DFT results

Calculations on SrCuAs (P63/mmc) with optB88-vdW yield a calculated HOMO-LUMO gap of 0.000 eV.
When undoped BP (zinc blende, F-43m) is measured, the band gap is 2.0 eV. With HSE12s, we obtain for Co_B in wurtzite boron phosphide (1 of 24 replaced) a calculated largest eigenvalue gap in the neighborhood of the Fermi level of 1.258 eV and a calculated HOMO-LUMO gap of 1.258 eV.
Calculations on Co substituting for Ni in NiZnAs (F-43m) (1 in 8) with DFT-LDA yield an electronic DOS in a window of about ±0.4 eV centered on the Fermi energy of 0.479 states/eV per atom.
Experiment gives Hg (solid, R-3m) a work function of 4.46 eV (polycrystal, 173 K, photoemission). With r²SCAN, we obtain for a (10-11)-oriented surface of hexagonal elemental mercury (Hg) (P63/mmc, #194) (10.0 Å thick film) (remark: doubtful) an electron work function of 4.29 eV.
Calculations on a (10-10)-oriented surface of hexagonal Ca2CuAl3 (P63/mmc, #194) (4.8 Å thick film) with SevenNet-l3i5 (machine-learned potential) yield a specific surface energy of 0.60 J/m2.
With GGA-PBEsol, we obtain for a (11-20)-oriented surface of rhombohedral Ba2PtGa (R3m, #160) (9.0 Å thick film) a specific surface energy of 0.55 J/m2.
Calculations on an isolated sheet of rhombohedral VSn2Se6 (R-3, #148) (number of layers: 1) with DFT-LDA (remark: doubtful: the cells may differ in a second way, such as a distortion that only some of them made, so their differences needn't come from the stated change) yield an electronic DOS in a window of about ±0.2 eV centered on the Fermi energy of 0.491 states/eV per atom.
Calculations on Rh_Si in cubic SiC2N4 (Pn-3m, #224) (1 of 8 replaced) with PBEsol+SOC yield a net spin magnetic moment per cell of 1.015 μB, a largest local spin magnetic moment μ_spin of 0.606 μB and a magnitude of the largest atomic orbital magnetic moment of 0.200 μB.
With PBEsol+DMFT, we obtain for a (001)-oriented surface of orthorhombic AgCuF3 (Pnma, #62) (8.3 Å thick film) a max. long-lived d moment (PM state) of 0.965 μB and a max. d-shell μ_inst of 0.984 μB.
With GGA-PBEsol, we obtain for a vanadium-for-chromium substitution in tetragonal Ta3CrC4 (P4/mmm, #123) (1 of 4 replaced) an electronic DOS in a window of about ±0.4 eV centered on the Fermi energy of 0.421 states/eV per atom, a spin polarization near E_F of 12.12 %, a net spin magnetic moment per cell of 4.731 μB and a largest local spin magnetic moment μ_spin of 1.701 μB.
With GGA-PBEsol, we obtain for Zn_Sb× in monoclinic Zn3SbI3 (Pm, #6) (relative to the pure elements, supercell of 28 atoms) a ΔE_f of 2.19 eV.
With r²SCAN, we obtain for C_i× in tetragonal Ca2Cu4ZnGe3 (P-4m2, #115) (relative to the pure elements, supercell of 30 atoms) a ΔE_f of 3.04 eV.